## ferroelectric orthorhombic HfO2, Mg-Ta pair (Mg(Hf)–Ta(Hf)), lowest-energy structure taken separately for each charge
DFT (r2SCAN) results
remark: the supercell may bias an open shell's anisotropy; not checked against measurements
lowest principal value of the force dipole tensor at defect charge q = -2, Fermi level at the top of the valence band (positive when it dilates the crystal): -3.0 eV
middle principal elastic dipole moment at charge -2, Fermi level at VBM (sign convention: positive expands the crystal): 3.3 eV
elastic dipole tensor, max. principal value (q = -2, EF at VBM, > 0 for expansion): 6.5 eV

## diamond cubic Si (Fd-3m), Bi on Si's site next to interstitial Si, in its lowest form at each charge
DD-r²SCAN results
minimum principal component of the elastic dipole tensor for q = 0 (positive = expansive): 8.7 eV
middle principal value of the elastic dipole tensor Pij at q = 0 (positive = expands the crystal): 10.1 eV
elastic dipole tensor, max. principal value (q = 0, > 0 for expansion): 31.6 eV

## beta-Ga2O3 (C2/m), Fe on Ga's site next to Si on Ga's site, in its lowest form at each charge
hybrid DFT (HSE06) results
remark: the supercell may bias an open shell's anisotropy; not checked against measurements
lowest principal value of the force dipole tensor at defect charge q = +1, Fermi level at the top of the valence band (positive when it dilates the crystal): -4.8 eV
middle principal elastic dipole moment at charge +1, Fermi level at VBM (sign convention: positive expands the crystal): -3.4 eV
elastic dipole tensor, max. principal value (q = +1, EF at VBM, > 0 for expansion): -1.6 eV

## wurtzite AlN, B-Hf pair (B(Al)–Hf(Al)), lowest-energy structure taken separately for each charge
DD-r²SCAN results
remark: the spin is unsure; not checked against measurements
lowest principal value of the force dipole tensor at defect charge q = -1, Fermi level at the top of the valence band (positive when it dilates the crystal): -3.4 eV
middle principal elastic dipole moment at charge -1, Fermi level at VBM (sign convention: positive expands the crystal): 9.0 eV
elastic dipole tensor, max. principal value (q = -1, EF at VBM, > 0 for expansion): 19.9 eV

## alpha-Al2O3 (R-3c), Ca on Al's site next to Zr on Al's site, in its lowest form at each charge
hybrid DFT (HSE06) results
remark: the supercell may bias an open shell's anisotropy; not checked against measurements
lowest principal value of the force dipole tensor at defect charge q = -1, Fermi level at the top of the valence band (positive when it dilates the crystal): 24.5 eV
middle principal elastic dipole moment at charge -1, Fermi level at VBM (sign convention: positive expands the crystal): 49.2 eV
elastic dipole tensor, max. principal value (q = -1, EF at VBM, > 0 for expansion): 49.2 eV

## wurtzite GaN (P6_3mc, hexagonal), Be-Zn pair (Be(Ga)–Zn(Ga)), lowest-energy structure taken separately for each charge
DD-r²SCAN results
remark: the pair may not be bound; not checked against measurements
lowest principal value of the force dipole tensor at defect charge q = -2, Fermi level at the top of the valence band (positive when it dilates the crystal): -7.6 eV
middle principal elastic dipole moment at charge -2, Fermi level at VBM (sign convention: positive expands the crystal): -6.8 eV
elastic dipole tensor, max. principal value (q = -2, EF at VBM, > 0 for expansion): -1.6 eV

## 4H-SiC, Be-F pair (Be(Si)–F(i)), lowest-energy structure taken separately for each charge
DD-r²SCAN results
remark: not checked against measurements
minimum principal component of the elastic dipole tensor for q = 0 (positive = expansive): 5.2 eV
middle principal value of the elastic dipole tensor Pij at q = 0 (positive = expands the crystal): 10.9 eV
elastic dipole tensor, max. principal value (q = 0, > 0 for expansion): 22.8 eV

## bixbyite In2O3 (Ia-3), Ga on In's site next to interstitial F, in its lowest form at each charge
DD-r²SCAN results
remark: the supercell may bias an open shell's anisotropy; not checked against measurements
minimum principal component of the elastic dipole tensor for q = 0 (positive = expansive): -5.2 eV
middle principal value of the elastic dipole tensor Pij at q = 0 (positive = expands the crystal): -0.6 eV
elastic dipole tensor, max. principal value (q = 0, > 0 for expansion): 3.8 eV

## α-quartz SiO2, C-Sn pair (C(Si)–Sn(Si)), lowest-energy structure taken separately for each charge
DD-r²SCAN results
remark: not checked against measurements
minimum principal component of the elastic dipole tensor for q = 0 (positive = expansive): -8.3 eV
middle principal value of the elastic dipole tensor Pij at q = 0 (positive = expands the crystal): -3.7 eV
elastic dipole tensor, max. principal value (q = 0, > 0 for expansion): 1.9 eV